DFT results

hexagonal K2NaSb (P6_3mc) by WC (remark: doubtful: it includes the strain energy of another functional's geometry) -> enthalpy of mixing ΔH_mix from the P63/mmc end members Na3Sb and K3Sb 35.12 meV/atom
trigonal K5NaSb2 (P3m1) by PBEsol -> enthalpy of mixing ΔH_mix from the P63/mmc end members Na3Sb and K3Sb 20.11 meV/atom